Calculated properties

Formula, Case, Theory, Remark, Energy of the heaped or upright form less the flat-lying form [eV]
"5-atom Cu cluster on hydroxylated monoclinic HfO2(-111), with 2.3 terminal OH and 2.3 bridging OH per nm²", not reacted with the substrate, PBEsol, the same calculation in r2SCAN+rVV10 missed its lab check; the flat form isn't level, 0.28
rhenium cluster (n = 4) on a bare alpha-phase Al2O3(0001) substrate, not reacted with the substrate, HSE06+D3(BJ)//r2SCAN+rVV10, the same calculation in r2SCAN+rVV10 missed its lab check; the program warned about an electronic state; the flat form isn't level, 0.36
ruthenium cluster (n = 5) on a bare ZrN(100) substrate, not reacted with the substrate, PBEsol, the same calculation in r2SCAN+rVV10 missed its lab check, -1.34
a 2-atom Sn cluster on α-cristobalite SiO2(101) with 4.9 F per nm², unreacted with the surface, HSE06+D3(BJ)//r2SCAN+rVV10, the same calculation in r2SCAN+rVV10 missed its lab check; the flat form isn't level, 0.03
"a 4-atom Ru cluster on TiN(111), with a full layer of O in the places of the next N", unreacted with the surface, PBEsol, the same calculation in r2SCAN+rVV10 missed its lab check; its magnetic state differs between methods; an idealized termination, 0.81
6-atom Mo nanocluster on a single-layer 1T-PtSe2 nanosheet, not reacted with the substrate, HSE06+D3(BJ)//r2SCAN+rVV10, "the same calculation in r2SCAN+rVV10 missed its lab check; a larger cell may hold a lower, longer shape; rests on an intact structure that is metastable against reacting with the surface; the flat form isn't level", -1.17
"a 2-atom Rh cluster on Si(111), with one CH3 on each top Si atom", unreacted with the surface, rev-vdW-DF2, the same calculation in r2SCAN+rVV10 missed its lab check; may include a change of the surface itself; a lower flat form between the capping groups may have been missed; rests on an intact structure that is metastable against reacting with the surface, -1.23
Au cluster with 6 atoms on Ru(0001), not reacted with the substrate, RPBE, "the same calculation in r2SCAN+rVV10 missed its lab check; a larger cell may hold a lower, longer shape", 0.37
Cu cluster with 4 atoms on Ag(111), not reacted with the substrate, RPBE, the same calculation in r2SCAN+rVV10 missed its lab check, 0.18
W_5 cluster supported on a WSe2 monolayer, not reacted with the substrate, PBEsol, the same calculation in r2SCAN+rVV10 missed its lab check, -2.57
cobalt cluster (n = 4) on a bare NiAl(110) substrate, not reacted with the substrate, RPBE, the same calculation in r2SCAN+rVV10 missed its lab check, 0.49
Mo cluster with 5 atoms on Ir(111), not reacted with the substrate, r2SCAN+rVV10, this method missed its lab check, 1.42
"a 6-atom Ni cluster on a free monolayer of MoS2, with one top S in 16 missing", unreacted with the surface, HSE06+D3(BJ)//r2SCAN+rVV10, the same calculation in r2SCAN+rVV10 missed its lab check; the program warned about an electronic state; the flat form isn't level, -0.72
Mo cluster with 4 atoms on Pt(111), not reacted with the substrate, PBEsol, the same calculation in r2SCAN+rVV10 missed its lab check, 1.52
titanium cluster (n = 3) on a bare TiC(100) substrate, not reacted with the substrate, RPBE, the same calculation in r2SCAN+rVV10 missed its lab check; the program warned about an electronic state, 2.41
Mn cluster with 5 atoms on W(110), not reacted with the substrate, RPBE, the same calculation in r2SCAN+rVV10 missed its lab check, 1.19
3-atom Ni nanocluster on a single-layer 1T-HfS2 nanosheet, not reacted with the substrate, rev-vdW-DF2, the same calculation in r2SCAN+rVV10 missed its lab check, 2.45
gold cluster (n = 4) on a bare GaN(10-10) substrate, not reacted with the substrate, r2SCAN+rVV10, "this method missed its lab check; a larger cell may hold a lower, longer shape", 0.03
a 5-atom Co cluster on bare β-Si3N4(0001), unreacted with the surface, r2SCAN+rVV10, "this method missed its lab check; an atom lies within the surface; the surface is metastable, as it has a lower form", 0.33
6-atom W cluster on single-layer hexagonal BN, not reacted with the substrate, HSE06+D3(BJ)//r2SCAN+rVV10, the same calculation in r2SCAN+rVV10 missed its lab check; the program warned about an electronic state, -3.04
Co_3 cluster supported on a WS2 monolayer, not reacted with the substrate, r2SCAN+rVV10, this method missed its lab check; rests on an intact structure that is metastable against reacting with the surface, 0.08
nickel cluster (n = 6) on a bare AlN(10-10) substrate, not reacted with the substrate, r2SCAN+rVV10, this method missed its lab check; the program warned about an electronic state, 0.09
"Cu_6/W2N(001), tetragonal β-Mo2N prototype, unterminated", not reacted with the substrate, r2SCAN+rVV10, "this method missed its lab check; the slab's magnetism may be an artefact; the surface is metastable, as it has a lower form; the flat form isn't level", 2.73
Co cluster with 6 atoms on Cu(100), not reacted with the substrate, RPBE, the same calculation in r2SCAN+rVV10 missed its lab check, 0.19